Simulation summary

In<sub>3</sub>AlGa<sub>3</sub>P<sub>2</sub>As<sub>5</sub> [No. 8]; PBEsol; electron effective mass m*: 0.04 mₑ
TiNbMnRu [No. 99], (110) surface, 19.3 Å film; PBEsol; electron work function: 4.58 eV
Tl2Hg3Se4 [C2/c], S substituting for Se (site 1 of 2), 1 in 16; r2SCAN; substitutional energy: 0.06 eV
Sn<sub>3</sub>Ge<sub>2</sub>Si [No. 119]; PET-OMat-S (machine-learned potential); G<sub>H</sub>: 29.52 GPa; VRH Young's modulus: 73.26 GPa; elastic constant C<sub>11</sub>: 91.57 GPa; elastic constant C<sub>12</sub>: 16.41 GPa; elastic constant C<sub>13</sub>: 33.55 GPa; elastic constant C<sub>33</sub>: 73.91 GPa
ZnPS<sub>3</sub> [No. 2], sheet, 2 layers; LDA (remark: doubtful); m<sub>h</sub>* (harmonic average over directions): 1.179 mₑ
Y<sub>4</sub>NbN<sub>5</sub> [No. 79], (110) surface, 15.8 Å film; PBEsol; specific surface energy: 1.86 J/m²
ZrCu<sub>2</sub>Si<sub>2</sub> [No. 139]; r2SCAN+SOC (remark: doubtful: it includes the strain energy of another functional's geometry); formation energy from the elements: -0.50 eV/atom
NbW<sub>2</sub>Mo [No. 225], (110) surface, 6.7 Å film; r2SCAN+SOC; DOS within ~0.2 eV of E<sub>F</sub>: 0.997 states/eV per atom
Ag<sub>2</sub>HfCl<sub>6</sub> [No. 162], sheet, 4 layers; r2SCAN+rVV10; ionization energy: 7.04 eV
Ba2SrS3 [P-3m1], (10-10) surface, 7.6 Å film; HSEsol; ionization energy: 5.42 eV
Co<sub>2</sub>CuAl<sub>3</sub> [No. 123], (101) surface, 5.4 Å film; MACE-MPA-0 (machine-learned potential); specific surface energy: 2.17 J/m²
ordered Ge<sub>0.25</sub>Si<sub>0.75</sub> [No. 59], (001) surface, 16.4 Å film, hydrogen-capped; r2SCAN; calculated band gap E<sub>g</sub>: 1.10 eV
CaNi<sub>2</sub>Ga<sub>2</sub> [No. 139], V<sub>Ga</sub><sup>×</sup> center, 25-atom cell; HSE06; DOS within ~0.4 eV of E<sub>F</sub>: 0.415 states/eV per atom
NbPdZn<sub>2</sub> [No. 123]; r2SCAN; formation energy from the elements: -0.31 eV/atom
In2PAs [Pmn21], (010) surface, 17.0 Å film; HSE06; calculated E<sub>g</sub>^dir: 1.294 eV
CaZnAl [No. 44], (100) surface, 9.0 Å film; SevenNet-l3i5 (machine-learned potential); specific surface energy: 0.71 J/m²
TaFe<sub>2</sub>Pt [No. 119], (100) surface, 7.4 Å film; r2SCAN (remark: doubtful: it includes the strain energy of another functional's geometry); specific surface energy: 2.67 J/m²
Pb<sub>8</sub>Sn<sub>2</sub>S<sub>5</sub>Se<sub>5</sub> [No. 2]; LDA; calculated E<sub>LUMO</sub> − E<sub>HOMO</sub>: 0.026 eV
Heusler NbCo<sub>2</sub>Al, Cd<sub>Nb</sub> center, 1 in 8; SevenNet-l3i5 (machine-learned potential); substitutional energy: 1.45 eV
ScPd<sub>2</sub>In<sub>2</sub> [No. 164], (10-10) surface, 11.8 Å film; r2SCAN; DOS within ~0.2 eV of E<sub>F</sub>: 0.516 states/eV per atom
ordered Ba<sub>2.5</sub>Sr<sub>2.5</sub>Mg [No. 12], V<sub>Ba</sub><sup>×</sup> center (next to 4 Ba and 8 Sr), 36-atom cell, from the pure elements; r2SCAN+D3(BJ); E<sub>form</sub>: 1.10 eV
BaHfP<sub>2</sub> [No. 12]; MS0; DOS within ~0.4 eV of E<sub>F</sub>: 0.138 states/eV per atom
Ca<sub>4</sub>Sn<sub>2</sub>N [No. 141], (001) surface, 14.3 Å film; HSE06; DOS within ~0.2 eV of E<sub>F</sub>: 0.595 states/eV per atom
RuNi3Si4 [R3], Bi substituting for Si (next to 6 Ni, 1 Ru and 6 Si), 1 in 16; MVS; DOS within ~0.4 eV of E<sub>F</sub>: 0.314 states/eV per atom